* one Ta atom dissolved in the fluorosilicate dielectric (SiOF) with 7% F, charge state q = +3, electron chemical potential at midgap, average over the cells' most stable sites: PBEsol on r2SCAN geometries (remark: not checked against measurements; the glass is a bond-switching model) solution energy (against bulk Ta) 7.16 eV, solution energy (against a free Ta atom) -1.77 eV
* reaction Me-amd* + HI* → HMe-amd* + I* on Cu(111), HMe-amd: N,N'-dimethylacetamidine, Me-amd: N,N'-dimethylacetamidinate: harmonic transition-state theory on optB88-vdW//rev-vdW-DF2 (remark: the same calculation in rev-vdW-DF2 missed its lab check on barriers; no saddle, as the path falls straight to the products) log10 of the forward rate constant in s⁻¹ (300 °C, per site at unit coverages) 12.7, log10 of the forward rate constant in s⁻¹ (400 °C, per site at unit coverages) 12.6, log10 of the backward rate constant in s⁻¹ (300 °C, per site at unit coverages) 0.9
* organosilicate glass (SiCOH) with 25% of its bridges as Si-CH<sub>2</sub>-Si (Si<sub>32</sub>C<sub>16</sub>O<sub>48</sub>H<sub>32</sub> model), reaction Si-O + CH3OH → Si-OCH3 + H-O of one molecule with one Si-O bond, lowest obtained in a survey of bonds of the same type: rev-vdW-DF2 on r2SCAN+rVV10 geometries (remark: barely checked against measurements; the glass is a bond-switching model; probably about 0.2 eV too low, to judge by coupled cluster on molecules) transition-state energy (relative to the free gas and the empty glass) 0.73 eV
* non-crystalline Al<sub>2</sub>O<sub>3</sub> carrying 7.2 fluorine atoms per nm² of surface, intact adsorbed hexafluoroacetylacetone (enol), adsorbate coverage of 0.90 per nm²: r2SCAN on r2SCAN+rVV10 geometries (remark: one small patch, and a learned potential made the glass; the surface is metastable, as it has a lower form) shift of the vacuum level by the adsorbate (relative to the adsorbate-free surface) -0.70 eV
* a free-standing (011) film of 16 cation layers cut from polar orthorhombic (Pca21) Hf0.5Zr0.5O2, polar axis c, Hf and Zr in alternate planes, bare: LDA on r2SCAN+rVV10 geometries (remark: not checked against measurements) energy of the crystal that it was cut from relative to the bulk monoclinic (P21/c) phase 43.3 meV per cation
* the aqueous cleavage of the Si-N bond of Si(OH)3-NHSi(NH2)3 (a cluster model of silicon nitride) by acid hydrolysis with H3O⁺, 3 further explicit waters, etchant at 1 mol/L, associative path: LC-ωPBE-D3(BJ)/SMD//B3LYP-D4 (remark: this method missed its lab check; ωB97M-V's Si-N barriers are far below those from measured etch rates) Gibbs energy barrier at 25 °C (largest rise from the reactants or any minimum reached first) 53.8 kJ/mol, log10 of the Eyring rate per bond in s⁻¹ (25 °C, 1 mol/L of etchant) 3.4
* tetragonal Al<sub>3</sub>Hf (space group #139), TiAl3-type (D0_22), 0.2 at.% Al-rich: PBEsol + transition-state theory with r2SCAN vibrations (remark: the same calculation in r2SCAN missed its lab check on diffusion in compounds; a lower path may exist) Arrhenius activation energy at 300 °C of the net-transport (not tracer) diffusivity of Hf (in the basal plane) 3.23 eV, log10 of the net-transport (not tracer) diffusivity of Hf in cm²/s at 100 °C (in the basal plane) -46.3, log10 of the net-transport (not tracer) diffusivity of Hf in cm²/s at 300 °C (in the basal plane) -31.2, log10 of the net-transport (not tracer) diffusivity of Hf in cm²/s at 400 °C (in the basal plane) -27.0
* bare NiAl(110), ordered monolayer of the carboxylic acid C9H18O2 (R-COOH → RCOO* + ½ H2, R = octyl), 3.46 molecules per nm², 2 per cell: rev-vdW-DF2 (remark: this kind of calculation missed its lab check; such tilts were far too large) mean tilt of the tails from the surface normal 52.5 degrees
* a Si dangling bond (backed by two Si and one Ge) with N in place of the Si near the interface of HfO2/SiO2 on Si0.5Ge0.5(001) strained to Si, 0.6 Å into the Si0.5Ge0.5 from interface 1, the upper (001) face of Si0.5Ge0.5 against SiO2: DFT-HSE06 (remark: one site in one model; shallow levels aren't counted) stable charge with the Fermi level at the VBM of Si0.5Ge0.5 0.00 e, stable charge with the Fermi level at the CBM of Si0.5Ge0.5 -1 e
* (101) surface of α-cristobalite SiO<sub>2</sub> with 4.9 fluorine atoms per square nanometer, etch step (*O)2SiF2 + CF3(g) → (*O)SiF2• + *OCF3 (CF3• breaking the Si-O back bond, from the O side; once the site has reacted with 1 HF), 1.63 nm² surface cell: r2SCAN+rVV10 highest occupied level of the slab (before the step, relative to vacuum) -9.26 eV, lowest unoccupied level of the slab (before the step, relative to vacuum) -2.27 eV
* sinoite (Si<sub>2</sub>N<sub>2</sub>O), aluminum–aluminum defect pair (Al<sub>Si</sub>–Al<sub>Si</sub>), charge 0, C1 symmetry, local vibrational mode: the 2nd highest of 2, mainly a stretch of N-Al, in a phonon gap: DFT-r2SCAN (remark: its lab check passed, but had no case like this; a nearby empty level may soften the modes too much; may lie within the host's longitudinal optical band) harmonic wavenumber 796 cm-1
* 4H-SiC, platinum incorporated on the silicon sublattice (Pt<sub>Si</sub>), 4H polytype, charge -1, spin 3/2, on the hexagonal site of Si, about C3v symmetry, nucleus: Pt with 4 C at 2.07 to 2.09 Å, part of the defect and with the most spin: DFT-HSE06 (remark: transition-metal guests' couplings missed their lab check; the orbital term is left out, and may be large) axial ¹⁹⁵Pt hyperfine coupling b (A∥ = a + 2b) -6.91 MHz
* dissociation step *SiH<sub>3</sub>N(CH<sub>3</sub>)<sub>2</sub> → *N(CH<sub>3</sub>)<sub>2</sub> + *SiH<sub>3</sub> on the (0001) facet of Ti<sub>5</sub>Si<sub>3</sub> terminated by both Si and Ti: harmonic transition-state theory on optB88-vdW//rev-vdW-DF2 (remark: the same calculation in rev-vdW-DF2 missed its lab check on barriers; the program warned about an electronic state; it probably has a faster way to split) log10 of the forward rate constant in s⁻¹ (200 °C) 7.2, log10 of the forward rate constant in s⁻¹ (300 °C) 8.2, log10 of the forward rate constant in s⁻¹ (400 °C) 9.0, log10 of the backward rate constant in s⁻¹ (300 °C, per site at unit coverages) 4.1, log10 of the reaction probability per collision from the gas (300 °C) 0.0
* hexagonal GaN (space group #186), decohesion at a (10-10) layer of interstitial lithium atoms, wurtzite-type, 1 Li per 4 planar primitive cells (1.51 at./nm²), electrically neutral cell, fracture through the 1.84 Å gap between atomic planes, Ga and N in the outermost layer of each face: DFT-r2SCAN rigid separation energy (at a rigid opening of 0.25 Å) 0.457 J/m², rigid separation energy (at a rigid opening of 0.45 Å) 1.098 J/m², rigid separation energy (at a rigid opening of 0.65 Å) 1.747 J/m², rigid separation energy (at a rigid opening of 0.9 Å) 2.446 J/m², rigid separation energy (at a rigid opening of 1.4 Å) 3.346 J/m², rigid separation energy (at a rigid opening of 2.2 Å) 3.918 J/m²
* surface reaction HCOOH_ads → HCO_ads + OH_ads on Mo(110) with an O precoverage of 10.7 × 10¹⁴ atoms/cm², surface cell area 1.12 nm²: harmonic transition-state theory on optB88-vdW//rev-vdW-DF2 (remark: the same calculation in rev-vdW-DF2 missed its lab check on clean surfaces' barriers; the layer has a lower arrangement that the search missed; the barrier may be far too high, as the path may not begin at the reactant's lowest pose; counts from the reactant's rearranged layer; the top may be too high, as its layer is in a higher form than the reactant's; any barrier to entering the layer is left out) log10 of the reaction probability per collision from the gas (300 °C, if the layer doesn't block it) -0.1
* P63mc 4H-SiC with 1.56% substitution of Si by Zn (7.6×10²⁰ cm⁻³), neutral impurity under periodic boundary conditions, hexagonal-layer site surrounded by 4 C, site-symmetry group 3m, cell held at the undoped r2SCAN lattice, without spin-orbit coupling: LAK on r2SCAN geometries (remark: not checked against measurements; another form is close in energy, and other methods may prefer it) shift on doping of the lowest level into which the conduction band edge splits (minority spin) 0.056 eV, spectral weight of the lowest level into which the conduction band edge splits (minority spin) 89 %, shift on doping of the second-lowest level into which the conduction band edge splits (minority spin) 0.241 eV, spectral weight of the second-lowest level into which the conduction band edge splits (minority spin) 8 %